DFT results

Q: What does r²SCAN+rVV10 give for the v$_\text{Cd}^{0}$ defect in Mg$_{2}$CdSe$_{3}$ [#9]?
A: The change in net magnetic moment per vacancy is 0.00 Bohr magnetons.